Relaxed structures from a DFT study of C on Sb's site at the Sb core of the 30° Shockley partial in GaSb (F-43m)

They can include metastable forms and reference structures, such as a clean host or a free molecule. Learned potentials proposed many of the starting structures, and made any amorphous part.

The defect in the dipole's cell (CGa288Sb287, charge -1), relaxed in r2SCAN:
576
Lattice="23.1983 -21.2788 1.0439 21.9976 21.2788 -0.9209 0 0 17.3492" pbc="T T T"
Sb 13.52 10.178 -0.388
Ga 31.075 11.08 -0.317
Sb 18.593 6.625 -0.198
Sb 26.127 6.625 -0.165
Ga 21.105 7.504 -0.165
Ga 28.622 7.511 -0.224
Sb 21.083 10.159 -0.177
Sb 28.594 10.164 -0.228
Ga 23.59 11.044 -0.173
Ga 16.043 11.052 -0.249
Sb 16.073 13.717 -0.221
Ga 26.095 14.588 -0.169
Ga 18.65 3.971 -0.13
Ga 26.194 3.971 -0.107
Sb 23.595 13.698 -0.135
Ga 18.597 14.595 -0.146
Sb 26.112 17.237 -0.084
Sb 18.666 17.254 -0.058
Ga 23.812 0.427 0.049
Ga 21.191 18.151 -0.032
Sb 13.964 -0.522 0.113
Ga 14.036 -3.165 0.323
Ga 29.062 -3.097 0.264
Sb 31.693 -7.505 0.435
Sb 11.601 -4.153 0.446
Sb 34.229 -3.875 0.434
Ga 11.591 -6.773 0.463
Ga 34.211 -6.563 0.536
Sb 9.079 -7.568 0.64
Ga 6.588 -3.126 0.768
Sb 6.712 -0.46 0.808
Ga 36.778 -3.033 0.928
Ga 4.271 0.473 0.988
Sb 44.617 -0.46 1.171
Ga 42.139 0.445 1.242
Sb 4.598 3.109 1.298
Sb 36.942 -0.386 1.405
Ga 7.178 3.919 1.35
Sb 7.2 6.6 1.47
Sb 10.366 -0.657 1.576
Ga 37.318 4.065 1.619
Sb 37.352 6.705 1.655
Ga 9.719 7.494 1.699
Sb 12.361 3.04 1.828
Sb 34.833 3.225 1.824
Ga 32.36 7.575 1.796
Sb 32.34 10.214 1.823
Ga 12.258 11.093 1.754
Sb 14.81 6.632 1.865
Sb 29.886 6.64 1.934
Sb 17.312 10.174 1.934
Ga 27.342 11.045 1.949
Ga 14.856 3.971 1.956
Ga 29.944 3.983 2.003
Sb 22.367 6.62 2.014
Ga 17.325 7.513 1.958
Ga 24.87 7.504 2.005
Sb 24.843 10.158 1.993
Ga 19.827 11.052 1.989
Sb 19.845 13.711 2.027
Sb 27.339 13.696 1.981
Ga 22.357 14.596 2.045
Sb 32.521 -0.432 2.131
Sb 19.925 3.085 2.064
Sb 27.458 3.089 2.064
Ga 22.429 3.965 2.075
Sb 22.409 17.253 2.134
Ga 24.917 18.15 2.11
Sb 25.12 -0.457 2.209
Ga 12.697 0.412 2.202
Ga 20.052 0.433 2.228
Ga 27.613 0.434 2.167
Ga 22.78 -17.271 2.344
Sb 17.554 -0.455 2.259
Sb 20.273 -18.167 2.379
Sb 22.84 -14.615 2.428
Ga 25.354 -13.735 2.439
Ga 22.828 -6.644 2.44
Sb 22.763 -3.989 2.369
Ga 17.745 -3.105 2.393
Ga 25.266 -3.11 2.373
Ga 17.85 -13.704 2.492
Sb 17.851 -11.055 2.519
Sb 25.373 -11.075 2.473
Ga 20.351 -10.177 2.472
Ga 27.89 -10.198 2.52
Sb 20.326 -7.524 2.456
Sb 27.879 -7.535 2.494
Ga 15.312 -6.663 2.537
Sb 15.274 -4.017 2.493
Sb 30.352 -3.979 2.478
Ga 10.336 -3.182 2.537
Ga 32.862 -3.051 2.53
Ga 12.84 -10.181 2.649
Ga 30.393 -6.64 2.577
Sb 32.943 -11.102 2.69
Sb 12.816 -7.533 2.668
Sb 35.479 -7.502 2.74
Ga 34.813 0.711 2.66
Ga 7.833 -6.69 2.823
Sb 7.854 -4.049 2.869
Ga 8.156 0.418 2.857
Ga 38.013 -6.653 2.981
Sb 38.07 -3.99 3.069
Ga 40.621 -3.125 3.165
Sb 3.107 -0.462 3.181
Ga 0.624 0.447 3.267
Sb 40.9 -0.469 3.396
Ga 38.432 0.402 3.502
Sb 8.463 3.024 3.527
Sb 38.542 3.096 3.732
Ga 36.107 7.581 3.841
Ga 11.014 3.87 3.929
Sb 11.001 6.565 3.898
Ga 33.625 4.177 3.984
Sb 33.588 6.785 3.978
Ga 13.517 7.498 4.008
Sb 13.519 10.179 3.953
Ga 31.092 11.065 4.018
Sb 18.594 6.626 4.143
Ga 28.631 7.52 4.11
Sb 28.597 10.171 4.107
Ga 16.041 11.061 4.091
Sb 16.063 13.729 4.123
Sb 16.14 3.087 4.164
Sb 31.206 3.096 4.156
Ga 18.654 3.968 4.217
Ga 26.194 3.968 4.228
Sb 26.136 6.623 4.17
Ga 21.105 7.505 4.176
Sb 21.087 10.163 4.16
Ga 23.594 11.049 4.165
Sb 23.609 13.707 4.201
Ga 18.589 14.598 4.2
Ga 26.114 14.597 4.168
Sb 26.172 17.255 4.243
Ga 31.273 0.413 4.31
Sb 23.702 3.083 4.255
Sb 18.647 17.257 4.295
Ga 21.169 18.151 4.316
Sb 21.364 -0.454 4.386
Sb 28.8 -0.455 4.392
Ga 16.239 0.437 4.404
Ga 23.855 0.431 4.367
Sb 24.019 -18.167 4.503
Ga 26.545 -17.275 4.517
Ga 21.5 -3.105 4.529
Sb 13.728 -0.48 4.516
Ga 19.029 -17.27 4.567
Sb 19.085 -14.611 4.643
Sb 26.608 -14.617 4.61
Ga 21.588 -13.727 4.606
Sb 21.599 -11.068 4.639
Ga 24.108 -10.188 4.638
Sb 24.087 -7.531 4.62
Ga 26.599 -6.656 4.647
Ga 19.07 -6.643 4.626
Sb 19.01 -3.99 4.562
Sb 26.539 -3.999 4.568
Ga 13.993 -3.124 4.641
Ga 29.046 -3.101 4.609
Ga 29.139 -13.753 4.669
Sb 29.166 -11.081 4.699
Ga 16.604 -10.178 4.701
Sb 16.578 -7.533 4.693
Sb 14.109 -11.062 4.786
Ga 31.686 -10.182 4.829
Sb 31.7 -7.503 4.771
Ga 11.531 -6.604 4.827
Sb 11.489 -3.927 4.819
Sb 34.25 -3.877 4.768
Ga 34.221 -6.565 4.869
Sb 9.07 -7.566 4.973
Ga 6.686 -3.137 5.092
Sb 6.983 -0.477 5.147
Ga 36.823 -3.076 5.245
Ga 34.904 0.706 5.176
Ga 4.471 0.437 5.307
Sb 44.541 -0.459 5.538
Ga 42.06 0.447 5.626
Sb 4.616 3.096 5.625
Sb 37.192 -0.456 5.689
Ga 7.16 3.959 5.685
Sb 7.204 6.628 5.8
Ga 37.345 4.077 5.918
Sb 37.358 6.719 5.992
Ga 9.732 7.49 6.027
Sb 34.876 3.207 6.074
Ga 12.258 11.099 6.093
Sb 12.324 3.023 6.202
Sb 14.798 6.617 6.21
Ga 32.35 7.584 6.181
Sb 32.337 10.22 6.184
Ga 14.844 3.949 6.302
Ga 29.932 3.986 6.303
Sb 29.877 6.642 6.275
Ga 17.318 7.506 6.296
Ga 24.873 7.501 6.338
Sb 17.309 10.168 6.269
Sb 24.841 10.154 6.33
Ga 19.827 11.046 6.326
Ga 27.339 11.034 6.289
Sb 27.329 13.683 6.327
Sb 32.747 -0.374 6.41
Sb 19.935 3.088 6.405
Sb 27.448 3.087 6.406
Ga 22.436 3.966 6.415
Sb 22.372 6.621 6.351
Sb 19.85 13.706 6.361
Ga 22.362 14.595 6.378
Ga 24.936 18.154 6.431
Sb 17.606 -0.454 6.544
Ga 20.09 0.436 6.531
Ga 27.557 0.432 6.549
Sb 22.425 17.252 6.458
Sb 25.075 -0.461 6.576
Sb 20.26 -18.165 6.72
Ga 22.772 -17.271 6.684
Sb 22.756 -3.99 6.716
Ga 17.74 -3.105 6.717
Ga 25.259 -3.113 6.716
Sb 22.836 -14.614 6.766
Ga 17.857 -13.7 6.828
Ga 25.349 -13.726 6.778
Sb 25.375 -11.067 6.809
Ga 20.351 -10.175 6.815
Sb 20.32 -7.522 6.802
Sb 27.89 -7.527 6.829
Ga 22.822 -6.645 6.783
Sb 15.259 -4.003 6.801
Sb 30.375 -3.958 6.809
Ga 12.566 0.416 6.769
Sb 17.851 -11.052 6.864
Ga 27.895 -10.192 6.856
Sb 12.822 -7.553 6.945
Ga 15.311 -6.655 6.86
Ga 30.408 -6.626 6.911
Ga 32.891 -3.012 6.851
Sb 32.948 -11.105 7.024
Ga 12.841 -10.195 6.956
Sb 35.476 -7.498 7.083
Ga 10.312 -3.251 7.135
Ga 7.822 -6.719 7.17
Ga 38.007 -6.646 7.335
Sb 7.823 -4.082 7.255
Sb 38.053 -3.981 7.439
Ga 40.6 -3.112 7.519
Sb 3.143 -0.456 7.46
Ga 7.945 0.472 7.471
Ga 0.664 0.449 7.552
Sb 10.293 -0.664 7.746
Sb 40.794 -0.448 7.795
Ga 38.301 0.488 7.94
Sb 8.403 3.081 7.888
Sb 38.519 3.151 8.081
Sb 10.988 6.572 8.244
Ga 36.101 7.596 8.184
Ga 10.985 3.883 8.295
Ga 33.64 4.019 8.296
Sb 33.622 6.678 8.305
Ga 13.509 7.499 8.349
Sb 13.518 10.179 8.29
Sb 28.591 10.157 8.448
Ga 16.044 11.054 8.428
Ga 31.073 11.075 8.361
Sb 16.157 3.083 8.507
Sb 31.173 3.125 8.482
Sb 18.6 6.634 8.48
Sb 26.124 6.621 8.512
Ga 21.11 7.508 8.514
Ga 28.62 7.506 8.453
Sb 21.086 10.164 8.499
Ga 23.593 11.045 8.505
Sb 16.075 13.72 8.457
Sb 23.598 13.702 8.542
Ga 18.601 14.598 8.532
Ga 26.098 14.588 8.51
Ga 31.399 0.48 8.552
Sb 23.695 3.079 8.599
Ga 18.657 3.979 8.553
Ga 26.19 3.968 8.57
Sb 26.133 17.242 8.588
Sb 18.673 17.257 8.62
Ga 21.202 18.153 8.649
Sb 28.904 -0.446 8.686
Ga 16.443 0.442 8.737
Ga 23.799 0.425 8.726
Sb 24.026 -18.167 8.833
Ga 26.549 -17.275 8.845
Sb 14.002 -0.477 8.848
Sb 21.302 -0.453 8.751
Ga 19.031 -17.269 8.914
Sb 26.611 -14.617 8.939
Ga 21.59 -13.728 8.947
Sb 18.982 -3.983 8.906
Sb 26.551 -3.993 8.902
Ga 21.477 -3.104 8.869
Ga 29.061 -3.097 8.938
Sb 19.085 -14.61 8.983
Ga 29.139 -13.75 9.01
Sb 21.606 -11.07 8.976
Sb 29.165 -11.08 9.038
Ga 16.586 -10.17 9.04
Ga 24.114 -10.188 8.977
Sb 16.551 -7.519 9.037
Sb 24.096 -7.53 8.955
Ga 26.609 -6.654 8.983
Ga 19.049 -6.637 8.968
Ga 14.032 -3.139 8.988
Sb 14.08 -11.027 9.14
Sb 31.695 -7.508 9.11
Sb 34.23 -3.876 9.109
Ga 31.687 -10.19 9.167
Ga 11.61 -6.808 9.18
Ga 34.212 -6.564 9.212
Sb 11.621 -4.199 9.194
Sb 9.08 -7.575 9.315
Ga 6.623 -3.134 9.447
Ga 36.778 -3.033 9.603
Sb 6.67 -0.458 9.594
Ga 4.237 0.467 9.714
Sb 44.644 -0.46 9.861
Ga 42.159 0.442 9.924
Sb 4.579 3.111 9.975
Sb 36.943 -0.385 10.076
Ga 7.131 3.977 10.051
Sb 7.186 6.637 10.157
Ga 37.32 4.066 10.291
Sb 37.353 6.706 10.327
Ga 9.723 7.481 10.381
Ga 12.257 11.09 10.433
Sb 12.347 3.021 10.535
Sb 34.834 3.226 10.497
Sb 14.803 6.626 10.543
Ga 32.359 7.581 10.475
Sb 32.339 10.222 10.506
Ga 14.843 3.964 10.634
Sb 29.886 6.643 10.612
Ga 17.319 7.511 10.633
Sb 17.31 10.172 10.611
Ga 27.341 11.042 10.625
Sb 10.373 -0.672 10.658
Sb 19.92 3.084 10.749
Sb 27.458 3.089 10.74
Ga 29.944 3.985 10.679
Sb 22.366 6.619 10.693
Ga 24.869 7.503 10.682
Sb 24.842 10.156 10.67
Ga 19.827 11.051 10.666
Sb 19.848 13.711 10.704
Sb 27.338 13.691 10.659
Ga 22.361 14.597 10.724
Sb 32.52 -0.433 10.803
Ga 27.612 0.434 10.84
Ga 22.426 3.964 10.756
Sb 22.423 17.255 10.812
Ga 24.937 18.152 10.792
Sb 25.119 -0.458 10.881
Ga 20.049 0.434 10.929
Ga 22.787 -17.275 11.024
Sb 22.761 -3.99 11.043
Ga 25.265 -3.111 11.047
Sb 17.551 -0.449 10.991
Ga 12.743 0.412 11.001
Sb 20.28 -18.169 11.055
Sb 22.844 -14.618 11.104
Ga 25.359 -13.739 11.119
Sb 25.375 -11.079 11.149
Ga 20.351 -10.177 11.145
Sb 20.324 -7.523 11.128
Ga 22.827 -6.644 11.113
Ga 17.727 -3.099 11.077
Ga 17.851 -13.703 11.166
Sb 17.851 -11.053 11.193
Ga 27.894 -10.206 11.202
Sb 27.881 -7.542 11.171
Ga 15.296 -6.638 11.219
Sb 15.244 -3.987 11.182
Sb 30.351 -3.98 11.151
Ga 32.861 -3.051 11.203
Ga 30.393 -6.642 11.251
Ga 10.362 -3.244 11.327
Ga 34.813 0.711 11.329
Sb 32.945 -11.111 11.367
Ga 12.836 -10.166 11.352
Sb 12.805 -7.513 11.406
Sb 35.479 -7.505 11.417
Ga 7.831 -6.703 11.502
Sb 7.861 -4.067 11.561
Ga 38.012 -6.655 11.658
Sb 38.07 -3.992 11.744
Ga 8.13 0.423 11.668
Ga 40.621 -3.126 11.84
Sb 3.132 -0.463 11.923
Ga 0.641 0.443 11.974
Sb 40.9 -0.47 12.069
Ga 38.432 0.4 12.172
Sb 8.43 3.043 12.199
Sb 38.544 3.094 12.403
Ga 36.11 7.574 12.517
Ga 10.988 3.833 12.647
Sb 10.991 6.539 12.583
Sb 13.513 10.164 12.631
Ga 33.626 4.177 12.658
Sb 33.589 6.785 12.653
Ga 13.502 7.479 12.689
Ga 31.096 11.085 12.7
Sb 16.113 3.067 12.846
Sb 31.207 3.096 12.83
Sb 18.583 6.616 12.819
Sb 26.141 6.629 12.846
Ga 28.634 7.53 12.787
Sb 21.085 10.159 12.836
Sb 28.603 10.183 12.785
Ga 23.594 11.049 12.843
Ga 16.033 11.051 12.768
Sb 16.06 13.721 12.799
Ga 26.121 14.601 12.849
Sb 23.706 3.085 12.931
Ga 18.632 3.958 12.897
Ga 26.198 3.973 12.904
Ga 21.097 7.501 12.853
Sb 23.614 13.707 12.879
Ga 18.585 14.592 12.875
Sb 26.19 17.256 12.925
Ga 23.866 0.432 13.044
Ga 31.273 0.413 12.982
Sb 18.645 17.252 12.969
Ga 21.167 18.147 12.99
Sb 21.379 -0.454 13.067
Sb 28.801 -0.455 13.064
Ga 16.168 0.419 13.135
Sb 24.024 -18.169 13.188
Ga 19.031 -17.271 13.241
Ga 26.551 -17.28 13.21
Sb 19.006 -3.992 13.236
Sb 26.54 -4.001 13.24
Ga 21.497 -3.107 13.203
Sb 19.087 -14.613 13.315
Sb 26.61 -14.621 13.295
Ga 21.59 -13.728 13.279
Sb 21.601 -11.07 13.311
Ga 24.109 -10.19 13.312
Sb 24.088 -7.533 13.292
Ga 26.6 -6.658 13.321
Ga 19.07 -6.643 13.299
Ga 13.953 -3.068 13.324
Ga 29.046 -3.101 13.281
Ga 29.142 -13.762 13.379
Sb 29.166 -11.088 13.389
Ga 16.604 -10.172 13.374
Sb 16.576 -7.525 13.364
Sb 31.698 -7.505 13.445
Sb 34.248 -3.878 13.442
Sb 13.623 -0.437 13.386
Sb 14.116 -11.07 13.466
Ga 31.685 -10.185 13.505
Ga 34.219 -6.566 13.544
Ga 11.515 -6.515 13.568
Sb 9.077 -7.541 13.662
Sb 11.445 -3.817 13.671
Ga 6.709 -3.135 13.785
Ga 34.902 0.704 13.844
Ga 36.82 -3.077 13.918
Sb 7.092 -0.498 13.954
Ga 4.553 0.426 14.053
Sb 44.525 -0.462 14.219
Ga 42.046 0.448 14.301
Sb 4.636 3.091 14.315
Sb 37.189 -0.457 14.359
Ga 7.197 3.901 14.419
Sb 7.214 6.587 14.504
Ga 37.347 4.069 14.589
Sb 34.876 3.203 14.746
Sb 37.363 6.708 14.663
Ga 9.728 7.491 14.704
Ga 12.256 11.096 14.767
Sb 12.21 2.84 14.919
Sb 14.755 6.543 14.884
Sb 29.879 6.645 14.949
Ga 32.352 7.585 14.855
Sb 17.29 10.137 14.944
Sb 32.339 10.221 14.859
Ga 14.749 3.843 14.977
Ga 29.935 3.988 14.977
Sb 22.377 6.627 15.024
Ga 17.281 7.463 14.969
Ga 24.88 7.515 15.012
Sb 24.856 10.173 15.005
Ga 19.811 11.027 15
Ga 27.358 11.071 14.965
Sb 19.841 13.691 15.034
Sb 27.369 13.73 15.005
Sb 32.746 -0.375 15.083
Sb 19.936 3.087 15.076
Sb 27.452 3.089 15.08
Ga 22.438 3.971 15.088
Ga 22.354 14.585 15.052
Sb 22.417 17.244 15.13
Ga 24.928 18.146 15.102
Sb 17.62 -0.463 15.213
Sb 25.086 -0.461 15.25
Ga 20.101 0.437 15.205
Ga 27.566 0.434 15.223
Sb 20.258 -18.165 15.396
Ga 22.77 -17.27 15.363
Sb 22.834 -14.613 15.442
Sb 22.761 -3.992 15.386
Ga 17.733 -3.114 15.393
Ga 25.262 -3.113 15.388
Ga 17.858 -13.702 15.498
Ga 25.348 -13.726 15.457
Sb 17.854 -11.053 15.533
Sb 25.374 -11.067 15.485
Ga 20.354 -10.176 15.487
Ga 27.894 -10.191 15.538
Sb 20.324 -7.524 15.473
Sb 27.889 -7.526 15.505
Ga 15.316 -6.645 15.533
Ga 22.826 -6.647 15.456
Sb 15.251 -3.998 15.465
Sb 30.375 -3.958 15.482
Ga 32.89 -3.013 15.525
Ga 12.844 -10.2 15.629
Sb 12.831 -7.558 15.618
Ga 30.407 -6.625 15.584
Sb 32.944 -11.105 15.698
Sb 35.473 -7.501 15.757
Ga 11.996 0.173 15.763
Ga 7.869 -6.63 15.854
Ga 38.003 -6.649 16.008
Sb 7.902 -3.973 15.962
Ga 10.277 -2.703 16.011
Sb 38.049 -3.983 16.112
Sb 3.123 -0.463 16.13
Ga 40.595 -3.114 16.191
Ga 8.5 0.198 16.225
Ga 0.649 0.454 16.222
Sb 40.778 -0.449 16.466
C 10.285 -0.713 16.58
Ga 38.289 0.488 16.614
Sb 8.487 2.935 16.58
Sb 38.515 3.149 16.757
Sb 10.994 6.598 16.918
Ga 36.107 7.581 16.852
Ga 10.974 3.926 16.955
Ga 33.641 4.014 16.969
Sb 33.625 6.673 16.977
Ga 13.513 7.5 17.018
Ga 31.402 0.479 17.228
Sb 16.144 3.076 17.17
Sb 31.174 3.124 17.156
Sb 23.7 3.081 17.27
Sb 21.32 -0.455 17.417
Sb 28.908 -0.446 17.363
Ga 16.403 0.441 17.36
Sb 24.028 -18.164 17.51
Ga 26.556 -17.279 17.523
Ga 21.486 -3.107 17.54
Ga 19.026 -17.267 17.588
Sb 26.612 -14.619 17.616
Ga 21.586 -13.726 17.621
Sb 24.096 -7.528 17.63
Ga 19.057 -6.643 17.64
Sb 18.993 -3.99 17.572
Sb 26.552 -3.99 17.576
Sb 19.082 -14.609 17.657
Ga 29.144 -13.758 17.691
Sb 21.605 -11.068 17.651
Sb 29.166 -11.086 17.716
Ga 16.592 -10.178 17.71
Ga 24.112 -10.186 17.651
Sb 16.561 -7.528 17.701
Ga 26.608 -6.649 17.657
Sb 14.09 -11.046 17.802
Ga 31.685 -10.186 17.839
